Ca3Ni2Al2 [Pbcm, #57]; r2SCAN; formation energy -0.29 eV/atom
SrHfPt2Al [I-4m2]; r2SCAN; states at Fermi level with spin-orbit coupling 0.67 per eV per atom
Sr2CaPd7B2 [R-3m]; r2SCAN; bulk modulus 103 GPa
C4H10AuO2PSe2 [Iba2, #45]; r2SCAN+rVV10; elastic constant (C44) 8.5 GPa; elastic constant (C55) 6.3 GPa; elastic constant (C66) 6.9 GPa
Ba4InI2Br [P2/m, #10]; r2SCAN+rVV10; mean Bader charge (Ba) 1.21 e; mean Bader charge (In) -2.00 e; mean Bader charge (I) -0.94 e; mean Bader charge (Br) -0.96 e
BaAuGe2 [Cmcm, #63]; r2SCAN; bulk modulus 62 GPa
Cu3Sb(PO4)4 [Pm, #6]; r2SCAN; electrons per atom (filled shells, Cu 3d) 9.1; band centre from the valence band top (filled shells, Cu 3d) -2.69 eV; electrons per atom (filled shells, Sb 5s) 0.7; band centre from the valence band top (filled shells, Sb 5s) -11.38 eV; electrons per atom (filled shells, Sb 5p) 1.1; band centre from the valence band top (filled shells, Sb 5p) -7.93 eV
Rb2Al2As2O7 [P-3m1, #164]; HSE06; calculated band gap 5.66 eV
HfTaRu2 [Fm-3m, #225]; r2SCAN; density 14.4 g/cm³
Y6PuO12 [R-3, #148]; r2SCAN shifted to the HSE06 gap; onset of direct absorption at 1 per μm 3.57 eV; calculated onset above band gap 0.79 eV; onset of direct absorption at 10 per μm 4.25 eV; direct absorption at 589 nm 0.00 per μm; efficiency of an ideal solar cell 0.5 μm thick by direct absorption 1.8 %
CoIr3 [P-6m2, #187]; r2SCAN; states at the Fermi level 0.91 per eV per atom
YGaSn2 [P4/mmm]; r2SCAN; resistivity times mean free path along worst axis 17.6 ×10⁻¹⁶ Ω m²
ScAu8Al2 [C2/m, #12]; r2SCAN; plasma frequency 4.39 eV; rms Fermi velocity 7.07 ×10⁵ m/s; resistivity times mean free path 19.7 ×10⁻¹⁶ Ω m²; lowest plasma frequency 3.76 eV; highest plasma frequency 4.90 eV; resistivity times mean free path along best axis 16.4 ×10⁻¹⁶ Ω m²
Ba2MgMo4(P2O7)4 [P1, #1]; r2SCAN+U; electrons per atom (filled shells, Ba 5p) 6.0; band centre from the valence band top (filled shells, Ba 5p) -12.84 eV; electrons per atom (filled shells, Mo 4d) 4.2; band centre from the valence band top (filled shells, Mo 4d) -2.69 eV; electrons per atom (filled shells, P 3p) 1.0; band centre from the valence band top (filled shells, P 3p) -7.26 eV
FePdPtAu [P4mm, #99]; r2SCAN; states at Fermi level with spin-orbit coupling 0.48 per eV per atom
KTlCeBr6 [P42nm]; r2SCAN+rVV10; nearest neighbours (Ce–Br) 2.79 Å; nearest neighbours (K–Br) 3.19 Å; nearest neighbours (Tl–Br) 3.19 Å
TaNbCAs [P-3m1]; r2SCAN; mean Bader charge (Ta) 1.61 e; mean Bader charge (Nb) 1.49 e; mean Bader charge (C) -1.94 e; mean Bader charge (As) -1.17 e
Ba3Sn5 [Cmcm, #63]; r2SCAN; states at the Fermi level 0.46 per eV per atom
LaOsGeSi [P2_1/m, #11]; r2SCAN; states at the Fermi level 0.37 per eV per atom
TiV6W [Amm2, #38]; r2SCAN; formation energy 0.00 eV/atom
Tl5InCl6 [C2/m]; r2SCAN+rVV10; electron density of states mass 0.84 m_e; effective density of conduction states at 300 K 1.9e+19 per cm³; distance to the next conduction band 1.03 eV; hole mass 0.62 m_e; hole density of states mass 1.1 m_e; effective density of valence states at 300 K 2.8e+19 per cm³
CuIn3Se5 [P1, #1]; r2SCAN+rVV10; electrons per atom (filled shells, Cu 3d) 9.8; band centre from the valence band top (filled shells, Cu 3d) -1.45 eV; electrons per atom (filled shells, In 5s) 1.0; band centre from the valence band top (filled shells, In 5s) -6.43 eV; electrons per atom (filled shells, In 5p) 1.6; electrons per atom (filled shells, Se 4p) 4.5
RbS2 [I-42d]; r2SCAN+rVV10; volume 31.1 Å³/atom
Rb3Ru2Cl9 [P63/mmc]; r2SCAN + spin-orbit coupling; valence spin splitting 0.00 meV; valence spin splitting coefficient α 0.00 eV Å; conduction spin splitting 0.00 meV; conduction spin splitting coefficient α 0.00 eV Å